r2SCAN with semicore states predicts that a Zn atom (bonded to 4 O at 1.90 to 2.07 Å) in amorphous In-Ga-Zn oxide (In:Ga:Zn = 1:3:6) (defect-free, quenched sample 4) (remark: such values missed their lab check; a learned potential made the glass; the sign means little, as η is near 1) has a C_Q(⁶⁷Zn) of 20.9 MHz.